With r2SCAN, we obtain for Ta3NbMo8 (Immm) a bare plasma frequency ω_pl of 6.63 eV, a √⟨v_F²⟩ of 8.38 ×10⁵ m/s, an electrical resistivity times electron MFP of 9.84 ×10⁻¹⁶ Ω m², an ω_p,min of 6.32 eV, a largest principal plasma frequency of 6.78 eV and a ρλ along the most favorable axis of 9.40 ×10⁻¹⁶ Ω m². Calculations on hexagonal ZrRhSn (P6̄2c, no. 190) with r2SCAN yield a bare plasma frequency ω_pl of 1.98 eV, a √⟨v_F²⟩ of 2.67 ×10⁵ m/s, an electrical resistivity times electron MFP of 35.4 ×10⁻¹⁶ Ω m², an ω_p,min of 1.04 eV, a largest principal plasma frequency of 3.09 eV and a ρλ along the most favorable axis of 15.3 ×10⁻¹⁶ Ω m². Calculations on YMgCo (Cmcm) with r2SCAN yield a bare plasma frequency ω_pl of 3.05 eV, a √⟨v_F²⟩ of 4.36 ×10⁵ m/s, an electrical resistivity times electron MFP of 25.0 ×10⁻¹⁶ Ω m², an ω_p,min of 2.46 eV, a largest principal plasma frequency of 3.55 eV and a ρλ along the most favorable axis of 19.2 ×10⁻¹⁶ Ω m². With r²SCAN+rVV10, we obtain for La4HfAs5 (I4) a bare plasma frequency ω_pl of 2.74 eV, a √⟨v_F²⟩ of 5.82 ×10⁵ m/s, an electrical resistivity times electron MFP of 38.6 ×10⁻¹⁶ Ω m², an ω_p,min of 2.65 eV, a largest principal plasma frequency of 2.92 eV and a ρλ along the most favorable axis of 34.2 ×10⁻¹⁶ Ω m². With r2SCAN, we obtain for SrPd2Al9 (I41/amd) a bare plasma frequency ω_pl of 3.57 eV, a √⟨v_F²⟩ of 4.57 ×10⁵ m/s, an electrical resistivity times electron MFP of 19.5 ×10⁻¹⁶ Ω m², an ω_p,min of 2.79 eV, a largest principal plasma frequency of 4.76 eV and a ρλ along the most favorable axis of 12.5 ×10⁻¹⁶ Ω m². With r2SCAN, we obtain for LaAu3Sn (Cmcm) a bare plasma frequency ω_pl of 4.85 eV, a √⟨v_F²⟩ of 6.92 ×10⁵ m/s, an electrical resistivity times electron MFP of 15.3 ×10⁻¹⁶ Ω m², an ω_p,min of 3.62 eV, a largest principal plasma frequency of 5.65 eV and a ρλ along the most favorable axis of 11.1 ×10⁻¹⁶ Ω m². Calculations on La5Zn3 (I4/mcm) with r2SCAN yield a bare plasma frequency ω_pl of 2.44 eV, a √⟨v_F²⟩ of 2.79 ×10⁵ m/s, an electrical resistivity times electron MFP of 25.2 ×10⁻¹⁶ Ω m², an ω_p,min of 2.12 eV, a largest principal plasma frequency of 2.99 eV and a ρλ along the most favorable axis of 18.3 ×10⁻¹⁶ Ω m². Calculations on cubic AgPdTe (F4̄3m, no. 216) with r2SCAN yield a bare plasma frequency ω_pl of 5.35 eV, a √⟨v_F²⟩ of 7.07 ×10⁵ m/s and an electrical resistivity times electron MFP of 12.3 ×10⁻¹⁶ Ω m². Calculations on Mn2Pd3Pt (Cmmm) with r2SCAN yield a bare plasma frequency ω_pl of 4.56 eV, a √⟨v_F²⟩ of 5.91 ×10⁵ m/s, an electrical resistivity times electron MFP of 14.8 ×10⁻¹⁶ Ω m², an ω_p,min of 3.87 eV, a largest principal plasma frequency of 5.17 eV and a ρλ along the most favorable axis of 12.1 ×10⁻¹⁶ Ω m². Calculations on Pu2RuPt3Si4 (P-4m2) with r2SCAN yield a bare plasma frequency ω_pl of 2.15 eV, a √⟨v_F²⟩ of 2.44 ×10⁵ m/s, an electrical resistivity times electron MFP of 29.3 ×10⁻¹⁶ Ω m², an ω_p,min of 1.27 eV, a largest principal plasma frequency of 2.48 eV and a ρλ along the most favorable axis of 22.9 ×10⁻¹⁶ Ω m². Calculations on orthorhombic La₅Sn₂Si (Pbam, no. 55) with r2SCAN yield a bare plasma frequency ω_pl of 1.46 eV, a √⟨v_F²⟩ of 2.26 ×10⁵ m/s, an electrical resistivity times electron MFP of 57.2 ×10⁻¹⁶ Ω m², an ω_p,min of 1.00 eV, a largest principal plasma frequency of 1.71 eV and a ρλ along the most favorable axis of 43.2 ×10⁻¹⁶ Ω m². Calculations on Hf2C (R-3m) with r2SCAN yield a bare plasma frequency ω_pl of 4.19 eV, a √⟨v_F²⟩ of 3.95 ×10⁵ m/s, an electrical resistivity times electron MFP of 12.6 ×10⁻¹⁶ Ω m², an ω_p,min of 3.64 eV, a largest principal plasma frequency of 4.44 eV and a ρλ along the most favorable axis of 11.6 ×10⁻¹⁶ Ω m². Calculations on orthorhombic SrPtBi (Pnma, no. 62) with r²SCAN+rVV10 yield a bare plasma frequency ω_pl of 3.09 eV, a √⟨v_F²⟩ of 4.36 ×10⁵ m/s, an electrical resistivity times electron MFP of 23.9 ×10⁻¹⁶ Ω m², an ω_p,min of 2.51 eV, a largest principal plasma frequency of 3.93 eV and a ρλ along the most favorable axis of 14.9 ×10⁻¹⁶ Ω m². With r2SCAN, we obtain for Sc4PdGa3 (P4/mmm) a bare plasma frequency ω_pl of 3.28 eV, a √⟨v_F²⟩ of 4.51 ×10⁵ m/s, an electrical resistivity times electron MFP of 21.7 ×10⁻¹⁶ Ω m², an ω_p,min of 2.32 eV, a largest principal plasma frequency of 3.67 eV and a ρλ along the most favorable axis of 17.4 ×10⁻¹⁶ Ω m². Calculations on cubic Co₈MnS₈ (Fm3̄m, no. 225) with r2SCAN yield a bare plasma frequency ω_pl of 1.53 eV, a √⟨v_F²⟩ of 1.70 ×10⁵ m/s, an electrical resistivity times electron MFP of 39.1 ×10⁻¹⁶ Ω m² and a degree of spin polarization of the current of 29 %. With r²SCAN+rVV10, we obtain for La2GaSb4 (P-4m2) a bare plasma frequency ω_pl of 4.12 eV, a √⟨v_F²⟩ of 8.03 ×10⁵ m/s, an electrical resistivity times electron MFP of 26.7 ×10⁻¹⁶ Ω m², an ω_p,min of 1.32 eV, a largest principal plasma frequency of 4.95 eV and a ρλ along the most favorable axis of 18.8 ×10⁻¹⁶ Ω m². Calculations on tetragonal CaRh₄B₄ (P4₂/n, no. 86) with r2SCAN yield a bare plasma frequency ω_pl of 3.13 eV, a √⟨v_F²⟩ of 3.49 ×10⁵ m/s, an electrical resistivity times electron MFP of 18.6 ×10⁻¹⁶ Ω m², an ω_p,min of 1.90 eV, a largest principal plasma frequency of 4.70 eV and a ρλ along the most favorable axis of 8.68 ×10⁻¹⁶ Ω m². Calculations on tetragonal BaLaRh₂N₂ (P4̄m2, no. 115) with r2SCAN yield a bare plasma frequency ω_pl of 4.54 eV, a √⟨v_F²⟩ of 6.77 ×10⁵ m/s, an electrical resistivity times electron MFP of 16.4 ×10⁻¹⁶ Ω m², an ω_p,min of 1.29 eV, a largest principal plasma frequency of 5.49 eV and a ρλ along the most favorable axis of 11.3 ×10⁻¹⁶ Ω m². Calculations on monoclinic CaMgAg₂Sb₂ (Pm, no. 6) with r2SCAN yield a bare plasma frequency ω_pl of 0.75 eV, a √⟨v_F²⟩ of 3.77 ×10⁵ m/s, an electrical resistivity times electron MFP of 339 ×10⁻¹⁶ Ω m², an ω_p,min of 0.71 eV, a largest principal plasma frequency of 0.79 eV and a ρλ along the most favorable axis of 314 ×10⁻¹⁶ Ω m². Calculations on Sc5Si2Bi2 (Cmce) with r2SCAN yield a bare plasma frequency ω_pl of 1.75 eV, a √⟨v_F²⟩ of 2.19 ×10⁵ m/s, an electrical resistivity times electron MFP of 38.0 ×10⁻¹⁶ Ω m², an ω_p,min of 0.95 eV, a largest principal plasma frequency of 2.09 eV and a ρλ along the most favorable axis of 28.8 ×10⁻¹⁶ Ω m². With r2SCAN, we obtain for monoclinic Sc₃SiTe₂ (C2/m, no. 12) a bare plasma frequency ω_pl of 3.19 eV, a √⟨v_F²⟩ of 4.62 ×10⁵ m/s, an electrical resistivity times electron MFP of 23.3 ×10⁻¹⁶ Ω m², an ω_p,min of 2.66 eV, a largest principal plasma frequency of 3.46 eV and a ρλ along the most favorable axis of 20.1 ×10⁻¹⁶ Ω m². Calculations on tetragonal Ni₅CuAl₂ (I4/mmm, no. 139) with r2SCAN yield a bare plasma frequency ω_pl of 3.80 eV, a √⟨v_F²⟩ of 3.61 ×10⁵ m/s, an electrical resistivity times electron MFP of 13.7 ×10⁻¹⁶ Ω m², an ω_p,min of 3.68 eV, a largest principal plasma frequency of 4.04 eV and a ρλ along the most favorable axis of 13.6 ×10⁻¹⁶ Ω m². With r2SCAN, we obtain for AgAu7In2Bi2 (C2/m) a bare plasma frequency ω_pl of 5.36 eV, a √⟨v_F²⟩ of 7.84 ×10⁵ m/s, an electrical resistivity times electron MFP of 14.6 ×10⁻¹⁶ Ω m², an ω_p,min of 4.00 eV, a largest principal plasma frequency of 5.93 eV and a ρλ along the most favorable axis of 12.0 ×10⁻¹⁶ Ω m². Calculations on tetragonal La₈Pt₅Au (I4̄, no. 82) with r2SCAN yield a bare plasma frequency ω_pl of 1.55 eV, a √⟨v_F²⟩ of 1.64 ×10⁵ m/s, an electrical resistivity times electron MFP of 37.2 ×10⁻¹⁶ Ω m², an ω_p,min of 1.48 eV, a largest principal plasma frequency of 1.58 eV and a ρλ along the most favorable axis of 36.9 ×10⁻¹⁶ Ω m².